DFT results

| Formula | Space group | Method | Theoretical band-gap energy [eV] |
|---|---|---|---|
| CrVO4-type TiPO4 | Cmcm | GW (G0W0@r2SCAN) | 2.64 |
| La4Sb3Te | P2/c | r2SCAN+rVV10 | 0.00 |
| Be2Si2AsP3 | C2 | GW (G0W0@r2SCAN) | 1.94 |
| Sc2CrF8 | C2/m | r2SCAN+U | 1.90 |
| BaZn2Al6 | P4/mmm | r2SCAN meta-GGA | 0.00 |
| Na4HgBi2 | R-3m | r2SCAN+rVV10 | 0.38 |
| C17H22O5S | P1 | HSE06 hybrid DFT | 4.57 |
| FeAl2TeO8 | Cmmm | r2SCAN+U | 1.61 |